Calculated properties

We ran DFT-HSE06 on V_O near the HfO2/Si(001) interface (2.7 Å into the amorphous HfO2 from interface 1, the upper (001) face of Si against HfO2, total charge 0, reaction: the O vacancy + H2 → 2 H on its cations) (remark: one path at one site in one model; the H2 is bound to the site; not checked against measurements) and found that its final-state energy relative to the isolated neutral site and gas-phase H2 is -1.41 eV.
When O vacancy near the amorphous ZrO2/amorphous Al2O3 interface (0.6 Å into the amorphous ZrO2 from interface 1, total charge 0, reaction: the O vacancy + H2 → 2 H on its cations) is calculated with HISS (remark: one path at one site in one model; the H2 is bound to the site; an end point may not be fully relaxed; not checked against measurements), the final-state energy relative to the isolated neutral site and gas-phase H2 is -0.75 eV.
When V_O near the SiO2/Ge(001) interface (0.5 Å into the amorphous SiO2 from interface 1, total charge 0, reaction: Si-Ge + H2 → Si-H + H-Ge) is calculated with HISS (remark: one path at one site in one model; an end point may not be fully relaxed; may include a change elsewhere in the stack; not checked against measurements), the final-state energy relative to the isolated neutral site and gas-phase H2 is 0.00 eV.
We ran r²SCAN+rVV10 on an O vacancy near the interface of amorphous Al2O3 on single-layer MoS2 (3.7 Å into the amorphous Al2O3 from interface 1, total charge 0, reaction: the O vacancy + H2 → 2 H on its cations) (remark: one path at one site in one model; an end point may not be fully relaxed; may include a change elsewhere in the stack; not checked against measurements) and found that its final-state energy relative to the isolated neutral site and gas-phase H2 is -0.46 eV.
When an O vacancy in the interfacial region between an amorphous Al2O3 film and the SnO(001) substrate (2.7 Å into the amorphous Al2O3 from interface 1, total charge 0, reaction: the O vacancy + H2 → 2 H on its cations) is calculated with HSE06+D3(BJ) (remark: one path at one site in one model; the products have a lower arrangement; not checked against measurements), the final-state energy relative to the isolated neutral site and gas-phase H2 is -1.19 eV.